DFT results

non-crystalline InGaZnO₄ formed by cooling at 3 kelvin per picosecond, O atom (bonded to 2 In and 1 Zn; to 2 In, 1 Ga and 1 Zn without the defect; 1.60 Å from the defect) at an O vacancy holding two H (charge +2; as one H on metal and a hydroxyl; the missing O was bonded to 1 In, 1 Ga and 2 Zn; nearest metals Ga at 1.9 Å, Zn at 2.1 Å, Zn at 2.5 Å, In at 2.6 Å and Ga at 3.5 Å)
functional: DFT-r2SCAN
remark: such values missed their lab check; a learned potential made the glass; includes a lasting rearrangement of the glass
quadrupole coupling C_Q of ¹⁷O: 4.24 MHz
field-gradient asymmetry η: 0.53